{"formula": "SnZrSe₄", "sg": "Imm2, no. 44", "xc": "r2SCAN and r2SCAN+rVV10", "optical dielectric constant": 9.74, "vibrational part of the static dielectric constant": 9.15, "n": 3.12, "optical anisotropy Δn": 0.683, "sub-bandgap reflectance": 0.265, "αel [Å³ per formula unit]": 28.3}
{"formula": "BeCd₂O₃", "sg": "Cmc2₁, no. 36", "xc": "r2SCAN", "remark": "signs depend on the cell's orientation", "piezo coefficient d15 [pC/N]": 9.5, "piezo coefficient d24 [pC/N]": 6.2, "piezo coefficient d31 [pC/N]": 7.3, "piezo coefficient d32 [pC/N]": 15.0, "piezo coefficient d33 [pC/N]": -25.0}
{"formula": "VLiCs₂O₄", "sg": "Cmc2₁, no. 36", "xc": "r2SCAN", "u_rms(Cs) along a at 298 K [Å]": 0.129, "RMS atomic displacement (Cs, b axis, 298 K) [Å]": 0.147, "u_rms,∥c(Cs, 298 K) [Å]": 0.144, "u_rms(Li) along a at 298 K [Å]": 0.122, "RMS atomic displacement (Li, b axis, 298 K) [Å]": 0.146, "u_rms,∥c(Li, 298 K) [Å]": 0.129}
{"formula": "LuYO₄", "sg": "Cm, no. 8", "xc": "r2SCAN", "frequency of the most intense Raman mode [cm-1]": 909, "percentage of the total Raman spectral area in the strongest line": 59, "differential Raman cross section per unit volume of the strongest line [×10⁻⁹ per cm per sr]": 540, "total Raman scattering efficiency [×10⁻⁹ per cm per sr]": 910, "mean ε∞": 3.92}